gas-phase reaction SiMe2(NMe2)2 + H2O → SiMe2(NMe2)(OH) + HNMe2 by ωB97M-V//PBE0-D3(BJ) (remark: not checked against measurements) => reaction enthalpy ΔHr at T = 298 K -42.3 kJ mol⁻¹, Gibbs free energy of reaction at 298 K and 1 bar -51 kJ mol⁻¹, Gibbs free energy of reaction at 500 K and 1 bar -58 kJ mol⁻¹, Gibbs free energy of reaction at 700 K and 1 bar -66 kJ mol⁻¹
the gas-phase protolysis ScCl3 + (CH3)3CNH2 → Sc((CH3)3CNH)Cl2 + HCl by r2SCAN-D4//ωB97X-D3(BJ) (remark: the same calculation in ωB97M-V missed its lab check on transition metals' reaction enthalpies) => enthalpy change of the reaction at 298 K 87.0 kJ mol⁻¹
gas-phase reaction SiH3N(C(CH3)(NCH3))(CH3) → SiH3NC(CH3)(NCH3) + CH3 by RPBE//PBE0-D3(BJ) (remark: not checked against measurements; a species has a lower, rearranged form) => reaction enthalpy ΔrH at T = 298 K 288.7 kJ mol⁻¹
gas-phase reaction Ni(Me-amd)2 → NiH(Me-amd) + CH3NC(CH3)NCH2, Me-amd: N,N'-dimethylacetamidinate by r2SCAN+rVV10//PBE0-D3(BJ) (remark: not checked against measurements; a ground state's spin is unsure) => reaction enthalpy ΔrH at T = 298 K 286.5 kJ mol⁻¹
gas-phase reaction Si2H6 + NH3 → SiH2(SiH3)(NH2) + H2 by ωB97M-V//PBE0-D3(BJ) => reaction enthalpy ΔHr at T = 298 K -26.2 kJ mol⁻¹, Gibbs free energy of reaction at 298 K and 1 bar -25 kJ mol⁻¹, Gibbs free energy of reaction at 500 K and 1 bar -24 kJ mol⁻¹, Gibbs free energy of reaction at 700 K and 1 bar -25 kJ mol⁻¹
the gas-phase silylation Ir(EtCp)(chd) + SiH4 → Ir(SiH3)(chd) + EtCpH, EtCpH: 1-ethylcyclopentadiene, chd: 1,3-cyclohexadiene by r2SCAN-D4//ωB97X-D3(BJ) (remark: not checked against measurements) => enthalpy change of the reaction at 298 K 193.7 kJ mol⁻¹
the gas-phase abstraction WBr5 + H → WBr4 + HBr by PBE0-D3(BJ)//ωB97X-D3(BJ) (remark: the same calculation in ωB97M-V missed its lab check on transition metals' reaction enthalpies; strong spin-orbit coupling is left out) => enthalpy change of the reaction at 298 K -173.0 kJ mol⁻¹
gas-phase reaction CH3CHNCH3 → CH3CHNCH2 + H by CCSD(T)//PBE0-D3(BJ) (remark: not checked against measurements) => reaction enthalpy ΔrH at T = 298 K 373.0 kJ mol⁻¹